| compound | space group | case | method | remark | optical absorption edge taken at α = 1 μm⁻¹ [eV] |
|---|---|---|---|---|---|
| AlFeF5 | No. 71 | gap: HSE06, wavelength: 589, thickness: 500 | r2SCAN+U with independent particles and HSE06's gap, where absorption reaches 1 per μm | 2.50 eV above the gap | 7.14 |